Task: estimate the transition-state theory on RPBE//r2SCAN+rVV10 result for the reaction Al(CH3)3(g) → Al(CH3)2* + CH3* (dissociative adsorption; Al(CH3)2 goes to the As atom and CH3 to the In atom) at a threefold atom at the trench's edge and the dimer atom that it bears (bare In and bare As) on clean InAs(001) β2(2×4) (2.96 nm² cell) (remark: r2SCAN+rVV10 missed its lab check on barriers).
Answer: log₁₀ of the rate of crossing the barrier from the gas, per free site, in s⁻¹, at p = 1 Torr and T = 400 °C -1.2, log₁₀ of the rate of crossing the barrier from the gas, per free site, in s⁻¹, at p = 1 Torr and T = 550 °C -0.9 and log₁₀ of the rate of crossing the barrier from the gas, per free site, in s⁻¹, at p = 1 Torr and T = 700 °C -0.7

Task: estimate the HSE06 on r2SCAN geometries result for an O atom (bonded to 3 Ga; 2.66 Å from the defect) at an O vacancy (charge 0; the missing O was bonded to 3 Ga; nearest metals Ga at 1.3 Å, Ga at 1.4 Å, Ga at 3.0 Å, Ga at 3.2 Å and Ga at 3.5 Å) in amorphous Ga-Zn oxide (Ga:Zn = 5:1) (remark: such values missed their lab check; a learned potential made the glass; includes a lasting rearrangement of the glass).
Answer: C_Q(¹⁷O) 6.74 MHz